formula & space group & case & method & remark & result \\
\hline
La$_{2}$Zn$_{3}$Al$_{6}$ & #189 & (10-10) surface plane, 6.7 Å film & DFT-r2SCAN & - & average DOS within approximately ±0.2 eV of the Fermi level 0.600 states/eV per atom \\
anti-CdCl2-type Y$_{2}$C & - & (10-11) surface plane, 15.2 Å film & MS-B86bl & - & average DOS within approximately ±0.2 eV of the Fermi level 0.818 states/eV per atom \\
CuIn$_{5}$ & #140 & (100) surface plane, 7.0 Å film & DFT-PBEsol & - & average DOS within approximately ±0.2 eV of the Fermi level 0.555 states/eV per atom \\
AgCu$_{4}$ & #12 & (001) surface plane, 4.1 Å film & MS1 & - & average DOS within approximately ±0.2 eV of the Fermi level 0.298 states/eV per atom \\
TiMn$_{2}$Ga$_{5}$ & #139 & (100) surface plane, 5.7 Å film & DFT-r2SCAN & doubtful: the cells may be in different spin or electronic states, so their differences needn't come from the stated change & average DOS within approximately ±0.2 eV of the Fermi level 0.476 states/eV per atom; spin polarisation in the vicinity of the Fermi level -18.98 % \\
Mn$_{3}$Fe & #194 & (10-10) surface plane, 12.7 Å film & DFT-PBEsol & doubtful & average DOS within approximately ±0.2 eV of the Fermi level 1.272 states/eV per atom; spin polarisation in the vicinity of the Fermi level -2.51 %; largest single-site spin moment (m$_{max}$) 1.966 μ_B \\
Ti2ZnAl & P4/mmm & (110) surface, 3.9 Å film & DFT-PBEsol & - & average DOS within approximately ±0.2 eV of the Fermi level 1.812 states/eV per atom \\
SrPtZn & #189 & (10-10) surface plane, 18.8 Å film & r2SCAN+SOC & - & average DOS within approximately ±0.2 eV of the Fermi level 0.285 states/eV per atom \\
TiNb$_{2}$V & #216 & (110) surface plane, 9.0 Å film & DFT-r2SCAN & - & average DOS within approximately ±0.2 eV of the Fermi level 1.083 states/eV per atom; spin polarisation in the vicinity of the Fermi level 1.40 %; largest single-site spin moment (m$_{max}$) 2.305 μ_B \\
LaRuIn$_{4}$ & #51 & (001) surface plane, 22.2 Å film & DFT-PBEsol & - & average DOS within approximately ±0.2 eV of the Fermi level 0.544 states/eV per atom \\
Ca$_{3}$Ga$_{2}$Ge$_{4}$ & #12 & - & DFT-r2SCAN & - & average DOS within approximately ±0.2 eV of the Fermi level 0.099 states/eV per atom \\
Ta4Pt5Zn & P4/mmm & (101) surface, 11.1 Å film & DFT-PBEsol & - & average DOS within approximately ±0.2 eV of the Fermi level 0.671 states/eV per atom \\
DyAgSi & P-62m & - & DFT-r2SCAN & - & average DOS within approximately ±0.2 eV of the Fermi level 0.966 states/eV per atom; spin polarisation in the vicinity of the Fermi level -80.30 %; largest single-site spin moment (m$_{max}$) 4.737 μ_B \\
Ti$_{3}$In & #59 & (100) surface plane, 11.8 Å film & optB86b-vdW & - & average DOS within approximately ±0.2 eV of the Fermi level 1.259 states/eV per atom \\
ZrTaC & - & (110) film, about 9 Å thick (on the ordered crystal's own axes), with Si for the outermost C & DFT-PBEsol & - & average DOS within approximately ±0.2 eV of the Fermi level 0.835 states/eV per atom \\
NiBi & #63 & (100) surface plane, 5.5 Å film & DFT-r2SCAN & doubtful & average DOS within approximately ±0.2 eV of the Fermi level 0.496 states/eV per atom \\